compound	system	theory	remark	result
hydroxylated monoclinic ZrO2(-111), with 4.5 bridging OH per nm², carrying the product of MoCl5 → MoCl4* + Cl*	H2 adsorbed, 1.33 nm² cell	transition-state theory on ωB97M-V//r2SCAN+rVV10	not checked against measurements; the precursor's own reaction is doubtful; the reference surface relaxed to a lower form	log10 of the rate constant for non-dissociative desorption in s⁻¹ at 150 °C 12.8; log10 of the rate constant for non-dissociative desorption in s⁻¹ at 250 °C 13.0; log10 of the rate constant for non-dissociative desorption in s⁻¹ at 350 °C 13.0; log10 of the rate constant for non-dissociative desorption in s⁻¹ at 450 °C 13.1
a-SiO2 (4.1 OH/nm²)	H2 adsorbed on a full inhibitor layer of (diethylamino)trimethylsilane (bound by SiMe3(NEt2) + H* → SiC3H9* + C4H11N; 2.8 per nm²), 1.45 nm² cell	transition-state theory on rev-vdW-DF2//r2SCAN+rVV10	r2SCAN+rVV10 missed its lab check on layers' densities and losses; one patch of a glass that a learned potential made; the slab has a lower form	log10 of the rate constant for non-dissociative desorption in s⁻¹ at 150 °C 11.7; log10 of the rate constant for non-dissociative desorption in s⁻¹ at 250 °C 11.6; log10 of the rate constant for non-dissociative desorption in s⁻¹ at 350 °C 11.6; log10 of the rate constant for non-dissociative desorption in s⁻¹ at 450 °C 11.5
bare (111) face of copper	tricarbonyl(trimethylenemethane)ruthenium adsorbed on a full inhibitor layer of ethanethiol (bound by EtSH → C2H5S* + ½ H2; 6.1 per nm²), less one molecule per cell,, 1.48 nm² cell	transition-state theory on r2SCAN+rVV10	not checked against measurements; with estimated vibrations	log10 of the rate constant for non-dissociative desorption in s⁻¹ at 150 °C 12.6
Si(100)-(2×1) with two H per dimer, one on each dimer atom	SiH4 adsorbed, 1.18 nm² cell	transition-state theory on ωB97M-V//r2SCAN+rVV10	not checked against measurements	log10 of the rate constant for non-dissociative desorption in s⁻¹ at 150 °C 12.0; log10 of the rate constant for non-dissociative desorption in s⁻¹ at 250 °C 12.4; log10 of the rate constant for non-dissociative desorption in s⁻¹ at 350 °C 12.6; log10 of the rate constant for non-dissociative desorption in s⁻¹ at 450 °C 12.7
bare TiN(100)	tricarbonyl(2,3-dimethylbutadiene)ruthenium adsorbed on a full inhibitor layer of butylphosphonic acid (bound by BuPO3H2 → PC4H10O3* + ½ H2; 5.6 per nm²), less one molecule per cell,, 1.78 nm² cell	transition-state theory on optB88-vdW//r2SCAN+rVV10	not checked against measurements; its electronic state is in doubt; with estimated vibrations	log10 of the rate constant for non-dissociative desorption in s⁻¹ at 150 °C 10.9; log10 of the rate constant for non-dissociative desorption in s⁻¹ at 250 °C 12.3
a-Si3N4 slab terminated by NH2 (4.3 nm⁻²) and NH (4.3 nm⁻²)	RuO4 adsorbed on a full inhibitor layer of pivalic acid (bound by tBuCOOH + NH2* → C5H9O2* + NH3; 3.4 per nm²), 1.16 nm² cell	transition-state theory on optB88-vdW//r2SCAN+rVV10	not checked against measurements; its electronic state is in doubt; one patch of a glass that a learned potential made; the slab has a lower form; with estimated vibrations	log10 of the rate constant for non-dissociative desorption in s⁻¹ at 150 °C 11.6; log10 of the rate constant for non-dissociative desorption in s⁻¹ at 250 °C 12.4; log10 of the rate constant for non-dissociative desorption in s⁻¹ at 350 °C 12.9
bare W(110)	(cyclopentadienyl)tris(dimethylamido)hafnium adsorbed on a full inhibitor layer of 1-hexyne (bound by BuCCH → C6H9* + ½ H2; 5.4 per nm²), less one molecule per cell,, 1.48 nm² cell	transition-state theory on r2SCAN+rVV10	not checked against measurements; with estimated vibrations	log10 of the rate constant for non-dissociative desorption in s⁻¹ at 150 °C 12.5
amorphous Al2O3 with 7.2 OH per nm²	MoOCl4 adsorbed on a full inhibitor layer of ethanol (bound by EtOH + OH* → C2H5O* + H2O; 5.4 per nm²), 1.11 nm² cell	transition-state theory on r2SCAN+rVV10	not checked against measurements; one patch of a glass that a learned potential made; the slab has a lower form; with estimated vibrations	log10 of the rate constant for non-dissociative desorption in s⁻¹ at 250 °C 13.0
a-HfO2 (6.7 OH/nm²)	bis(cyclopentadienyl)dimethylhafnium adsorbed on a full inhibitor layer of bis(dimethylamino)dimethylsilane (bound by SiMe2(NMe2)2 + H* → SiC4H12N* + C2H7N; 1.7 per nm²), 1.19 nm² cell	transition-state theory on rev-vdW-DF2//r2SCAN+rVV10	not checked against measurements; one patch of a glass that a learned potential made; with estimated vibrations	log10 of the rate constant for non-dissociative desorption in s⁻¹ at 150 °C 12.9
Cu2O(100) with 5.6 bridging OH per nm² (a model of copper's native oxide)	HfCl4 adsorbed on a full inhibitor layer of (dimethylamino)trimethylsilane (bound by SiMe3(NMe2) + H* → SiC3H9* + C2H7N; 2.8 per nm²), 1.43 nm² cell	transition-state theory on HSE06-D3(BJ)//r2SCAN+rVV10	not checked against measurements; with estimated vibrations	log10 of the rate constant for non-dissociative desorption in s⁻¹ at 150 °C 12.0; log10 of the rate constant for non-dissociative desorption in s⁻¹ at 250 °C 12.9
bare (110) face of molybdenum	HfCl4 adsorbed on a full inhibitor layer of butanethiol (bound by BuSH → C4H9S* + ½ H2; 5.9 per nm²), 1.54 nm² cell	transition-state theory on optB88-vdW//r2SCAN+rVV10	not checked against measurements; with estimated vibrations	log10 of the rate constant for non-dissociative desorption in s⁻¹ at 150 °C 12.5
bare C54-TiSi2(001)	tetrakis(dimethylamido)hafnium adsorbed on a full inhibitor layer of aniline (bound by aniline → C6H6N* + H*; 4.5 per nm²), 1.57 nm² cell	transition-state theory on r2SCAN+rVV10	not checked against measurements; the slab has a lower form; with estimated vibrations	log10 of the rate constant for non-dissociative desorption in s⁻¹ at 150 °C 12.7